Simulation summary

crystal; space group; functional; remark; net magnetic moment μ [μB per atom]
CaGe3Tb; Pmmn; r2SCAN; 4f moments left out; 0.00
TCP; P21/c; r2SCAN; -; 0.00
Ba3O12SrTi4; I4mm; r2SCAN+rVV10; -; 0.00
CsBiWO6; Imma; r2SCAN+U; -; 0.00
Al2P2SZn; Imm2; r2SCAN; -; 0.00
sodium metaaluminate; I-42d; r2SCAN; -; 0.00
molybdenum digermanide; P6222; r2SCAN; -; 0.00
CaHNaO; P4/nmm; r2SCAN+rVV10; -; 0.00
Ac2AlVO6; Fm-3m; HSE06; -; 0.00
Ca2GaHg; P21/m; r2SCAN; -; 0.00
CFe6W6; Fd-3m; r2SCAN; -; 1.08
CsCu2I4OY; Pmma; PBEsol; -; 0.00
AsCs8Mo3O16; P21; r2SCAN+U; the magnetic order is undecided; 0.04
CuAu4; R-3m; r2SCAN; -; 0.00
Ni2Pt; Immm; r2SCAN; -; 0.68
AuC32Co8Li7O32; R3m; r2SCAN; -; 0.00